PBEsol run on orthorhombic perovskite BaTiO3, +1.5% biaxial strain in the (010) plane, other dimensions held finished: lowest optical phonon frequency at Γ (imaginary shown as negative) = -166.9 1/cm, orientationally averaged electronic relative permittivity ε_r,∞ = 5.937, direction-averaged n(0) = 2.437; vs measured: unstrained BaTiO3 (P4mm): electronic permittivity 5.76 (square of refractive index); unstrained BaTiO3 (orthorhombic, Amm2): refractive index 2.395 (at 589 nm, least principal value)
LDA run on Nb1 O6 Pb2 Ti1 (P4/mmm, no. 123) finished: density of electronic states g(E) within roughly 0.2 eV on either side of the Fermi level = 0.253 states/eV per atom, maximum local spin moment = 0.000 μ_B
RPBE run on ordered LiTa0.5Nb0.5O3 (R3, no. 146) finished: mean atomic volume = 11.2 Å^3/atom
r2SCAN run on Nb1 O5 Ta1 (Pm, no. 6), -1% biaxial strain in the (001) plane (remark: doubtful) finished: effective mass of electrons = 0.76 m_e